Simulation summary

According to DFT (r2SCAN), Cs2O16Se3U2 in No. 113 has a Se–O nearest-neighbor distance of 1.61 Å, a U–O nearest-neighbor distance of 1.77 Å and a Cs–O nearest-neighbor distance of 3.12 Å.
According to DFT (r2SCAN), Ba2NdO6Sb in No. 225 has a Sb–O nearest-neighbor distance of 1.99 Å, a Nd–O nearest-neighbor distance of 2.31 Å and a Ba–O nearest-neighbor distance of 3.04 Å.
According to DFT (r2SCAN), Co2In3Zr3 in No. 189 has a Zr–Co nearest-neighbor distance of 2.73 Å and a Co–In nearest-neighbor distance of 2.87 Å.
At the DFT (r2SCAN) level, La2IrZn2 in C2/m shows an Ir–Zn nearest-neighbor distance of 2.62 Å, a shortest Zn–Zn bond length of 2.66 Å and a La–Ir nearest-neighbor distance of 2.93 Å.
According to r²SCAN+rVV10, CoS in No. 129 has a Co–S nearest-neighbor distance of 2.16 Å.
According to r²SCAN+rVV10, SeTe2 in No. 63 has a Te–Se nearest-neighbor distance of 2.81 Å.
According to r²SCAN+rVV10, AgCl2 in No. 12 has an Ag–Cl nearest-neighbor distance of 2.46 Å.
At the DFT (r2SCAN) level, Ni6PZn in No. 166 shows a Ni–P nearest-neighbor distance of 2.14 Å, a shortest Ni–Ni bond length of 2.30 Å and a Ni–Zn nearest-neighbor distance of 2.51 Å.
At the DFT (r2SCAN) level, Sc4MgRh2Cu in R-3m shows a Sc–Cu nearest-neighbor distance of 2.73 Å, a Sc–Rh nearest-neighbor distance of 2.79 Å and a Sc–Mg nearest-neighbor distance of 2.90 Å.
At the DFT (r2SCAN) level, La2Ni3Ga in P63/mmc shows a Ni–Ga nearest-neighbor distance of 2.39 Å, a shortest Ni–Ni bond length of 2.39 Å and a La–Ni nearest-neighbor distance of 3.08 Å.
At the DFT (r2SCAN) level, V5Fe2 in C2/m shows a V–Fe nearest-neighbor distance of 2.52 Å.
At the DFT (r2SCAN) level, NASICON-type CaHf4O24P6 shows a P–O nearest-neighbor distance of 1.52 Å, a Hf–O nearest-neighbor distance of 2.01 Å and a Ca–O nearest-neighbor distance of 2.45 Å.
At the DFT (r2SCAN) level, AlCr2Mn3 in No. 123 shows a Cr–Mn nearest-neighbor distance of 2.61 Å and a Mn–Al nearest-neighbor distance of 2.67 Å.
At the r²SCAN+U level, Br6LiPuRb2 in No. 14 shows a Li–Br nearest-neighbor distance of 2.74 Å, a Pu–Br nearest-neighbor distance of 2.87 Å and a Rb–Br nearest-neighbor distance of 3.47 Å.
At the DFT (r2SCAN) level, orthorhombic Lu2O12W3 shows a W–O nearest-neighbor distance of 1.77 Å and a Lu–O nearest-neighbor distance of 2.18 Å.
At the DFT (r2SCAN) level, Ca5Ga4Al in P4/mmm shows a Ca–Ga nearest-neighbor distance of 3.14 Å and a Ca–Al nearest-neighbor distance of 3.21 Å.
At the r²SCAN+rVV10 level, CaTe4Y3 in No. 65 shows an Y–Te nearest-neighbor distance of 3.08 Å and a Ca–Te nearest-neighbor distance of 3.09 Å.
According to r²SCAN+rVV10, CaCl9Cs3Pb2 in No. 164 has a Ca–Cl nearest-neighbor distance of 2.68 Å, a Pb–Cl nearest-neighbor distance of 2.81 Å and a Cs–Cl nearest-neighbor distance of 3.91 Å.
At the DFT (r2SCAN) level, AcPdRuO6 in P-31c shows a Ru–O nearest-neighbor distance of 1.95 Å, a Pd–O nearest-neighbor distance of 2.00 Å and an Ac–O nearest-neighbor distance of 2.51 Å.
According to r²SCAN+rVV10, WTe2 in C2/m has a W–Te nearest-neighbor distance of 2.71 Å.
At the DFT (r2SCAN) level, Ir5NiSc6 in No. 65 shows a Sc–Ir nearest-neighbor distance of 2.75 Å and a Sc–Ni nearest-neighbor distance of 2.76 Å.
At the DFT (r2SCAN) level, Cs3LaNb2O8 in No. 164 shows a Nb–O nearest-neighbor distance of 1.79 Å, a La–O nearest-neighbor distance of 2.43 Å and a Cs–O nearest-neighbor distance of 2.83 Å.
According to DFT (r2SCAN), CaMg4Sc in No. 12 has a shortest Mg–Mg bond length of 3.00 Å, a Sc–Mg nearest-neighbor distance of 3.18 Å and a Ca–Mg nearest-neighbor distance of 3.35 Å.
According to DFT (r2SCAN), tau-boride B6Co21Zr2 has a Co–B nearest-neighbor distance of 2.09 Å, a shortest Co–Co bond length of 2.34 Å and a Zr–Co nearest-neighbor distance of 2.49 Å.